Calculated properties

According to LAK on r²SCAN geometries, InGaZnO<sub>4</sub>:Si (R3m) at a doping concentration of 7.7×10²⁰ cm⁻³ (6.25% of In replaced) (crystal with separate Ga and Zn layers, neutral dopants in a periodic supercell, undoped r2SCAN lattice parameters, without SOC) (remark: the same calculation in HSE06 missed its lab check) has a calculated energy gap change of the dopant-free host with an equal number of excess electrons in a homogeneous neutralizing background of 0.010 eV, an optical band gap widening (undoped host, same electron concentration, jellium background) of 0.990 eV, an optical mass of the pristine host at the same free-electron density with compensating jellium of 0.393 m_0 and an unscreened Drude plasma energy with the dopants replaced by jellium at the same free-electron density of 1.64 eV.